Crystal; Space group; Theory; Remark; Result
AgAlY2; Fm-3m, #225; WC; -; calculated band gap 0.00 eV
Ti2C (dititanium carbide); P-31m, #162; PBEsol; doubtful; phonon-limited resistivity at 300 K 159.0 μΩ cm